Calculated properties

r2SCAN+U gives cubic EuMnFeCmO6 (F-43m, #216) a site moments (Eu) of -6.59 μB, a site moments (Mn) of 2.66 μB, a site moments (Fe) of 3.79 μB, a site moments (Cm) of 6.70 μB and a site moments (O) of 0.10 μB.
r²SCAN gives cubic InTi6Sb (Pm-3, #200) a site moments (Ti) of 0.82 μB and a site moments (Sb) of -0.05 μB.
r2SCAN+U predicts that cubic VLaF6 (Fm-3m, #225) has a site moments (V) of 1.55 μB.
r2SCAN+U gives trigonal NiCaSrF6 (P-31c, #163) a site moments (Ni) of 1.76 μB.